{"formula": "tetragonal LaNaO4V", "sg": "P4/nmm", "case": "-2.25% uniaxial strain along [001], other dimensions held", "xc": "PBEsol", "remark": "not the ground state", "magnetization M [μB/atom]": 0.07}
{"formula": "triclinic CuO6V2", "sg": "P-1", "case": "-1% uniaxial strain along [001]", "xc": "WC", "magnetization M [μB/atom]": 0.11}
{"formula": "TiAg5", "sg": "P4/mmm", "case": "on the lattice of ZrAg5", "xc": "vdW-DF2", "magnetization M [μB/atom]": 0.20}
{"formula": "orthorhombic Fe2Gd2Mn", "sg": "Immm", "xc": "PBEsol+SOC", "magnetization M [μB/atom]": 2.57}
{"formula": "CsCl-type CoSi", "sg": "Pm-3m", "case": "-2.25% biaxial strain in the (001) plane, other dimensions held", "xc": "WC", "magnetization M [μB/atom]": 0.21}
{"formula": "monoclinic BaNiO4Sr2", "sg": "C2/c", "case": "at 2.5 GPa", "xc": "HSE06", "magnetization M [μB/atom]": 0.25}
{"formula": "tetragonal FePdPtTa", "sg": "I-4m2", "case": "+1% biaxial strain in the (001) plane", "xc": "HSEsol", "magnetization M [μB/atom]": 0.54}
{"formula": "Hf2CrMn3", "sg": "R-3m", "xc": "r2SCAN+rVV10", "remark": "doubtful", "magnetization M [μB/atom]": 0.58}
{"formula": "tetragonal CoHf4Pt", "sg": "P4/mmm", "xc": "r2SCAN+SOC", "magnetization M [μB/atom]": 0.14}
{"formula": "Ba2LaRuO6", "sg": "P-1", "case": "at 16 GPa", "xc": "PBEsol", "remark": "not the ground state", "magnetization M [μB/atom]": 0.30}
{"formula": "PbMnBr2I2", "sg": "C2/m", "case": "on the lattice of PbCdBr2I2", "xc": "r2SCAN+rVV10", "magnetization M [μB/atom]": 0.83}
{"formula": "BaMnWO6", "sg": "P312", "xc": "LAK", "magnetization M [μB/atom]": 0.33}